Computed values

We ran transition-state theory on rev-vdW-DF2//r2SCAN+rVV10 on the reaction O-H* + Hf(MeCp)2Me2 → O-Hf(MeCp)2Me* + CH4 (Hf(MeCp)2Me2 = dimethylbis(methylcyclopentadienyl)hafnium) on amorphous SiO$_2$ with 4.1 OH per 100 Å² of surface (lateral cell area 1.45 nm², under 10 Pa of gas) (remark: this method missed its lab check on sticking probabilities; one patch of a glass that a learned potential made; the slab has a lower form) and found that its Arrhenius activation energy of the reaction from the adsorbed state at 250 °C is 0.42 eV, its log k (base 10, k in s⁻¹) for the surface reaction from the adsorbed state at 250 °C is 7.1, its lg(k$_{rev}$/s⁻¹), T = 250 °C is -9.8 and its log10 of the reaction probability per surface collision at 250 °C is -2.3.